{"compound": "low-cristobalite SiO2(101) (single-silanol coverage: 4.9 nm⁻²)", "system": "band of the bend of OH bonded to Si (mixed with the Si-O stretch of OH bonded to Si; motion of the slab's own bonds; 2 modes per cell) at the reacting site before the step O-HfI3* + H2O → O-HfI2(OH)* + HI (earlier: HfI4 binds at O-H and loses I as HI), cell covering 1.6 square nanometres", "method": "r2SCAN+rVV10", "remark": "such values missed their lab check in r2SCAN+rVV10", "intensity-weighted band center in the harmonic approximation [1/cm]": 872}